Crystal	Case	Theory	Remark	Bond length Mo-O [Å]	Shortest bond length Mo-Mo [Å]	Longest bond length Mo-Mo [Å]	Bond length Mo-Cl (to the adsorbate) [Å]
Mo(110), with half a layer of O in threefold hollows (2×1)	surface Mo atom (bonded to O and 10 Mo, and to Cl of the adsorbate; 1.1 Å below the adsorbate-free surface's top heavy atom; one of 2 alike) beside reacted SiCl4 (split into Cl3Si (on O) and Cl (on Mo)), coverage 0.89 per nm²	r2SCAN+rVV10	other products may be lower	2.07	2.61	3.23	2.63